First-principles data

| Compound | Space group | System | Method | Remark | Result |
|---|---|---|---|---|---|
| ZrO2:Gd (Pca2₁, 6.25% cation-site substitution, 1.56% of O sites vacant for charge balance) | - | one Zr30Gd2O63 quasi-random supercell as a single-domain (111) film, equibiaxial strain of -2%, Voigt axes set with 1 on the long axis and 3 on the polarization vector counted from the fluorite structure | PBEsol | not checked against measurements; the polar phase is strongly distorted | piezoelectric constant d33,f of a clamped film (along its normal) 0.58 pm/V |
| reaction Mo(N(CH3)2)4(g) + 6 SiH2Cl2(g) → MoSi2(s) + 4 SiHCl3(g) + 4 CH3NCH2(g) + 6 H2(g) | - | - | r2SCAN+rVV10//rev-vdW-DF2 | this method missed its lab check, putting depositions too far uphill | electronic reaction energy 1.72 eV; reaction free energy with each gas at 1 bar (200 °C) -3.24 eV; reaction free energy with each gas at 1 bar (300 °C) -4.10 eV; reaction free energy with each gas at 1 bar (400 °C) -4.98 eV |
| InGaZnO4 (amorphous, quench rate = 270 K/ps) | - | 16 non-hydroxyl O atoms (those within 4 Å of the defect) at an O vacancy holding two H (charge +2; as one H on metal and a hydroxyl; the missing O was bonded to 2 In, 1 Ga and 1 Zn; nearest metals Ga at 1.7 Å, Zn at 2.2 Å, In at 2.3 Å, In at 2.3 Å and In at 3.7 Å) | r2SCAN | not checked against measurements; a learned potential made the glass; without the cell's charged background, about 0.2 eV higher per unit of positive charge | mean initial-state O 1s binding-energy shift (relative to the same atoms without the defect) 0.29 eV |
| non-crystalline SiO2 with 4.1 surface OH groups per square nanometer | - | inhibitor layer of hexafluoroacetylacetone (enol) (bound by Hhfac + OH* → C5HO2F6* + H2O), 1.45 nm² surface unit cell, packing density 0.7 molecules/nm² | r2SCAN+rVV10 | one patch of a glass that a learned potential made; the slab has a lower form; this layer may not form | highest occupied level of the slab (relative to vacuum) -7.91 eV; lowest unoccupied level of the slab (relative to vacuum) -4.55 eV |
| 8 O atoms/nm² at the interface between Os2Al3-type Ru2Al3(110) and Os2Al3-type Ru2Al3(110) | - | sequence from the lowest layer up, close-packed atomic rows parallel to each other | LDA + Landauer transport | the same calculation in r2SCAN missed its lab check on sharp joins of pure metals; an idealized interface; its magnetic state is unsure; a lower structure may exist | specific resistance 5.97 fΩ m²; mean electron reflection probability 75.6 %; Landauer conductance per area 0.1267 ×10¹⁵ S/m² |
| V_O–2F complex near the interface of a-SiO2 on a-InGaZnO4 | - | at a depth of 1.3 Å in amorphous InGaZnO4 from interface 1 | r2SCAN | one site in one model; a lower structure may be missing; not checked against measurements | binding energy (positive if bound) relative to 2 separate atoms of interstitial F 5.1 Å into the amorphous InGaZnO4 (Fermi level at the VBM of amorphous InGaZnO4) 0.06 eV; binding energy (positive if bound) relative to 2 separate atoms of interstitial F 5.1 Å into the amorphous InGaZnO4 (Fermi level at mid-gap of amorphous InGaZnO4) 2.12 eV; binding energy (positive if bound) relative to 2 separate atoms of interstitial F 5.1 Å into the amorphous InGaZnO4 (Fermi level at the CBM of amorphous InGaZnO4) 2.12 eV |
| titanium mononitride | Fm-3m | Cu diffusion via vacancies, substitutional on the Ti site, paired with V_Ti | RPBE on r2SCAN geometries | not checked against measurements; activation energies built on it missed their lab check | migration barrier (in all three dimensions) 2.64 eV; top of the highest hop in which the guest moves (above the lowest guest-vacancy pair) 0.17 eV |
| a free-standing (100) film of 8 cation layers cut from tetragonal (P42/nmc) HfO2 | - | indexed on a 3.6 × 3.6 × 5.2 Å cell, with 1 NH3 taken up on each face per 37 Å² cell | LDA on r2SCAN+rVV10 geometries | not checked against measurements; it may have no barrier to the lower form; rough, as the bare film leaves this phase; only metastable | energy change from the bare film (per NH3 taken up, negative if favorable) -1.142 eV |
| Cu self-adatom on Cu(100) with 25 at.% Ge in the outermost layer | - | - | transition-state theory on RPBE with r2SCAN+rVV10's prefactor | not checked against measurements; the added element's arrangement is assumed; the prefactor is assumed, and may be tenfold off | rate per path of exchange with a surface atom (25 °C) 1.4e+08 s⁻¹; rate per path of exchange with a surface atom (100 °C) 1.1e+09 s⁻¹; rate per path of exchange with a surface atom (250 °C) 1.2e+10 s⁻¹; rate per path of exchange with a surface atom (400 °C) 4.4e+10 s⁻¹ |
| α-aluminum oxide | R-3c | Ir interstitial defect (Ir_i), μ_tot(q = +3) = 0 μB, μ_tot(q = +2) = 1 μB, q = +3 in a metastable atomic configuration | r2SCAN | the same atoms are lower as another defect; such energies were too low in their lab check | vertical emission energy if radiative (electron capture at charge +3) 1.96 eV; vertical photoionization energy (electron release from charge +2) 5.69 eV; vertical emission energy if radiative (hole capture at charge +2) 1.46 eV; vertical photoionization energy (hole release from charge +3) 5.19 eV |
| RuTi | Pm-3m | Cu on Ti's site | RPBE on r2SCAN geometries | not checked against measurements; may not be converged with the cell's size | solution energy (against bulk Cu and bulk Ti) 1.72 eV |
| reaction Ti(cyclo[CCHCHCHCH])* → Ti* + cyclo[CCHCHCHCH]* on Al-terminated γ-TiAl(110) | - | - | r2SCAN+rVV10//rev-vdW-DF2 | the same calculation in rev-vdW-DF2 missed its lab check; the energy of spin polarization is rev-vdW-DF2's; the slab's lower magnetic state isn't used | activation barrier from the adsorbed reactant 2.40 eV |
| gas-phase reaction AlH2(iPr) → AlH + C3H8 | - | - | transition-state theory on CCSD(T)//PBE0-D3(BJ) | not checked against measurements | log10 of the high-pressure rate constant in s⁻¹ (200 °C) -13.3; log10 of the high-pressure rate constant in s⁻¹ (300 °C) -8.8; log10 of the high-pressure rate constant in s⁻¹ (400 °C) -5.6 |
| the gas-phase dissociative electron attachment e⁻ + Sn(NHMe)(NEtMe) → Sn(NEtMe) + NHMe⁻ | - | - | r2SCAN-D4//ωB97X-D3(BJ) | not checked against measurements | thermochemical threshold energy at 0 K 2.46 eV |
| trivalent silicon defect bonded to three Si atoms near the interface of HfO2/SiO2 on Si(001) | - | 0.6 Å into the Si from interface 4, the lower (001) face of Si against SiO2, total charge 0, reaction: Si• + H2O → Si-OH + H | r2SCAN+rVV10 | one path at one site in one model; the released atom ends up bonded, not free; not checked against measurements | forward barrier 1.13 eV; reverse barrier 0.87 eV; reaction energy (final less initial state) 0.26 eV |
| Ge(100)-(2×1), with one H on each dimer atom | - | etch step (*Ge)GeF3 + HCl(g) → *GeH + GeClF3(g) (HCl breaking the last Ge-Ge back bond; once the site has reacted with 2 HF), 1.28 nm² cell | r2SCAN+rVV10 | not checked against measurements | adsorption energy before reaction (negative if bound) -0.29 eV; reaction energy (from the separated reactants to the separated products, at the best site found) 0.32 eV |